Calculated properties

Compound; Space group; Theory; Remark; Formation enthalpy [eV/atom]
Pb2Sn2TeSSe2; P4/mmm, tetragonal; r2SCAN+rVV10; -; -0.49
Y3ScO6; Cmc21, orthorhombic; GGA-PBEsol; -; -3.64
PbHgS2; R-3m; GGA-PBEsol; -; -0.29
PdSeS; P21/c; DFT-LDA; doubtful: it includes the strain energy of another functional's geometry; -0.31